Calculations on In2Pd8Se (P4/mmm, no. 123) (r2SCAN lattice parameters and atomic positions) with r²SCAN with spin–orbit coupling yield an average Fermi velocity of 4.93 ×10⁵ m/s.
With RPBE ΔSCF on r²SCAN+rVV10 geometries, we obtain for a surface Ru atom (bonded to H, 6 Al and 4 Ru, and to C and Al of the adsorbate; 0.2 Å above the adsorbate-free surface's top heavy atom) beside intact adsorbed AlEt3 on bare RuAl(110) (coverage 1.00 per nm²) (remark: its lab check passed, but had no case like this) a ΔE_B(Ru 3d5/2) relative to the substrate line of 0.15 eV.
With optB88-vdW//rev-vdW-DF2, we obtain for the reaction RuH* → Ru* + H* on Ru/Si-terminated CsCl-type RuSi(110) (remark: the same calculation in rev-vdW-DF2 missed its lab check) an E_a from the adsorbed reactant of 0.47 eV.
With rev-vdW-DF2, we obtain for Sc(CH3NC(CH3)NCH2) adsorbed on Al/Sc-terminated Al3Sc(111) a longest C-N bond length in the adsorbate of 1.45 Å, a d(Sc–C) in the adsorbate of 2.63 Å and an adsorbate C–C bond length of 1.50 Å.
Calculations on the AsOCl⁻ + Cl dissociation channel of electron attachment to an isolated AsOCl2 molecule with ωB97M-V//ωB97X-D3(BJ) (remark: not checked against measurements) yield a thermodynamic energy threshold E_thr at 0 K of -0.46 eV.
Calculations on wurtzite GaN alloyed with Lu at 16.7% of the cation sites ((0001) film, ε_xx = ε_yy = +3%, single SQS cell (Ga40Lu8N48)) with DFT (r2SCAN) (remark: not checked against measurements) yield a √(C_33^D/ρ) of 6.41 km/s.
Calculations on the initial uptake of pentakis(dimethylamido)tantalum after the inhibitor acetic acid (100 Pa; a layer with a one-molecule gap in each cell wherever it stays, which leaves SiOCH with none) on bare Cu(111) vs. methylated a-SiO2 as a SiOCH model (2.8 nm⁻² Si-CH3, 1.4 nm⁻² OH) (precursor supplied at 10 Pa) with transition-state theory on rev-vdW-DF2//r²SCAN+rVV10 (no better than guessing on published processes) (remark: this method missed its lab check on sticking probabilities; first steps on ideal surfaces, not a film's selectivity; one patch of a glass that a learned potential made; the limits are for a further step that takes 1 s or no time; the slab may have a lower form; this approach missed its lab check on selectivity; uptake on Cu(111) is rough) yield a lower limit of log10 of the uptake-rate ratio Cu(111)/SiOCH at 150 °C of -20.5, a lower limit of log10 of the uptake-rate ratio Cu(111)/SiOCH at 250 °C of -17.7, an upper limit of the common logarithm of the uptake rate on Cu(111) divided by that on SiOCH, 150 °C of -19.0 and an upper limit of the common logarithm of the uptake rate on Cu(111) divided by that on SiOCH, 250 °C of -16.4.
With HSE06-D3(BJ)//r²SCAN+rVV10, we obtain for the etch step (*C)3SiH + H2O(g) → (*C)2SiH(OH) + *CH (H2O breaking the Si-C back bond) on 4H-SiC(0001), with one H on each top Si atom (0.98 nm² cell) (remark: r2SCAN+rVV10 missed its lab check on barriers; on the hexagonally stacked one of this polytype's two terraces) an energy barrier from the adsorbed reactants to the transition state of 2.34 eV, an E(TS) − E(separated reactants) of 2.23 eV, an energy barrier for the reverse reaction of 1.27 eV and an effective activation energy E_a,eff (greatest rise from any state to any later state) of 2.34 eV.
Calculations on the third activated complex of the reaction in which HF splits the boron–nitrogen bond of B(OH)2-NHSiH3 (a cluster mimicking SiBN) in aqueous solution (3 further explicit waters, etchant at 1 mol/L, associative path; at this point: B-N breaks) with B3LYP-D4/C-PCM yield a B-N bond distance (bond to the leaving group) of 2.314 Å and an imaginary frequency magnitude of 132 cm-1.
With r²SCAN-D4//ωB97X-D3(BJ), we obtain for gaseous MgI(OH) (name: hydroxoiodomagnesium) (remark: not checked against measurements) a first vertical ionization energy of 9.34 eV, an adiabatic ionisation energy of 9.26 eV, a VEA of 0.32 eV, an EA_adiab of 0.94 eV and a vertical electron detachment energy of the anion of 1.73 eV.
With r²SCAN+rVV10, we obtain for one Pd atom on a freestanding ML h-BN membrane with a double-vacancy (DV) defect (remark: this method missed its lab check) an E_bind at the most favourable binding site, free-atom reference, positive when bound of 6.36 eV, a relative energy of the permeation transition state (reference: isolated atom) of -5.59 eV, an adsorption energy at the most stable site relative to bulk Pd, negative if more stable than the bulk of -1.92 eV, an energy relative to bulk Pd at the transition state for passing through of -1.15 eV, an energy of the most strongly bound site measured from the adatom state on the pristine sheet of -5.07 eV and an energy difference between the penetration transition state and an adatom on the pristine sheet, positive if the transition state is higher of -4.30 eV.
Calculations on Zr3O (P6322, no. 182) (r2SCAN lattice parameters and atomic positions) with LAK yield a Sharvin conductance per unit area through the (0001) plane of 0.468 ×10¹⁵ S/m², a Sharvin conductance per unit area through the (10-10) plane of 0.223 ×10¹⁵ S/m², a Sharvin conductance per unit area through the (11-20) plane of 0.225 ×10¹⁵ S/m² and a Sharvin conductance per unit area through the (10-11) plane of 0.387 ×10¹⁵ S/m².
With optB86b-vdW, we obtain for parallel bilayer InSe with AbbA BccB stacking (ε_biaxial = -1%, registry given bottom first, anions in caps) (remark: not checked against measurements) a dipole potential step (upper vacuum relative to lower vacuum) of -13.5 mV, an interlayer shear mode (SM) frequency for rigid layers of 12.8 cm-1, an interlayer breathing frequency ω_LB in the rigid-layer model of 23.1 cm-1 and a mean on-site electrostatic potential of the top layer with respect to that of the bottom layer of -13.1 mV.
With a collision-limit estimate on ωB97M(2)//PBE0-D3(BJ), we obtain for the gas-phase reaction ZrCl3(NEt2) → ZrCl2(NEt2) + Cl (remark: not checked against measurements) an upper bound on log10(k∞/s⁻¹) at 200 °C of -36.7, an upper bound on log10(k∞/s⁻¹) at 300 °C of -27.3 and an upper bound on log10(k∞/s⁻¹) at 400 °C of -20.7.
Calculations on a surface W atom (bonded to 10 W, and to C of the adsorbate; 0.1 Å above the adsorbate-free surface's top heavy atom) beside intact adsorbed MeCHO on clean W(110) surface (adsorbed at a surface density of 0.88 × 10¹⁴ per cm²) with r²SCAN+rVV10 yield a shortest W-W bond distance of 2.73 Å, a d_max(W–W) of 3.18 Å and a tungsten–carbon bond distance to the adsorbate of 2.44 Å.
Calculations on breakdown of CHNH2 already adsorbed on Al/Rh-terminated RhAl(110) into NH2* and CH* with rev-vdW-DF2 (remark: not checked against measurements) yield a reaction energy with each species adsorbed separately of 0.09 eV.